First-principles data

When AuNiBi2 in P-3m1 is calculated with PBEsol, the average volume per atom is 22 A^3/atom.

We ran r2SCAN+rVV10 on Ga incorporated on the Cr sublattice in C15 NbCr2 in #227 (1 out of 16) (remark: doubtful: it includes the strain energy of another functional's geometry) and found that its substitution energy E_sub is -1.1 eV.

We ran HISS on Cu incorporated on the Rh sublattice in Ti5Rh3 in #229 (1 out of 12) and found that its electronic DOS in a window of about ±0.4 eV centered on the Fermi energy is 0.686 states/eV per atom.

When AgIn8 in #139 is calculated with HSE03, the electronic DOS in a window of about ±0.2 eV centered on the Fermi energy is 0.408 states/eV per atom.

We ran r2SCAN on Sn incorporated on the Ni sublattice in La2CoNiO6 in #148 (1 out of 4) and found that its total magnetic moment per cell is 7.987 μ_B and its largest single-site spin moment (m_max) is 1.576 μ_B.

We ran PET-OMAD-S (machine-learned potential) on NbWSiC3 in #8 and found that its average volume per atom is 12 A^3/atom.

When a sheet of InGa2TeSe2 in #8 (1 monolayer) is calculated with r2SCAN+D3(BJ), the average nearest-neighbor distance is 2.530 Å, the vertical height h between the lowest and highest atoms is 5.320 Å, the unit-cell edge length a is 3.943 Å and the b is 20.46 Å.

We ran HSE06 on a (001) film of MnAsSe (about 8 Å thick (on the ordered crystal's own axes), with P for the outermost As) and found that its electronic DOS in a window of about ±0.2 eV centered on the Fermi energy is 0.193 states/eV per atom, its spin polarization near the Fermi level is 64.77 % and its largest single-site spin moment (m_max) is 3.772 μ_B.

When a (010)-oriented Hg2Zn3S2Te3 surface in #44 (film 4.2 angstroms in thickness) is calculated with HSE06, the electron affinity (EA) is 3.3 eV.

When Sr substituting for Ba (site 3 of 3) in Ba5Pd2Sn in Fmmm (1 in 20) is calculated with MS1 (remark: doubtful: it includes the strain energy of another functional's geometry), the substitution energy E_sub is -0.1 eV.

We ran SCAN+rVV10 on Ru substituting for Ga in delafossite CuGaO2 in R-3m (25% Ru) (remark: doubtful: the run may have ended in a false, metastable or unconverged electronic or spin state) and found that its largest single-site spin moment (m_max) is 0.743 μ_B.

Experiment gives BN (F-43m) a band gap of 6.4 eV (zincblende, 300 K). When BN in F-43m is calculated with PBEsol, the theoretical largest spacing between adjacent energy levels near the Fermi level is 4.283 eV and the theoretical HOMO-LUMO energy gap ΔEHL is 4.283 eV.

When Bi incorporated on the Se sublattice in Ag3TeSe3Br in #160 (1 out of 12) is calculated with rev-vdW-DF2, the total magnetic moment per cell is 1 μ_B and the largest single-site spin moment (m_max) is 0.300 μ_B.

When Co incorporated on the Nb sublattice (4-fold site) in gamma-Nb4N3 in #139 (25% Co-doped) is calculated with LDA, the electronic DOS in a window of about ±0.4 eV centered on the Fermi energy is 0.711 states/eV per atom.

We ran vdW-DF-C09 on a neutral O vacancy defect (site 2 of 2) in ScZn2BiO6 in #146 (40-atom simulation cell, with respect to the elemental phases) (remark: doubtful: it includes the strain energy of another functional's geometry) and found that its energy of formation is 2.7 eV.

When a (110)-oriented MgW4Ir5 surface in #123 (film 3.9 angstroms in thickness) is calculated with rev-vdW-DF2, the electron work function is 4.9 eV.